{"compound": "tetragonal Ga₂Ir₂La", "space_group": "No. 139", "method": "DFT (PBE)", "formation energy per atom [eV/atom]": -0.71}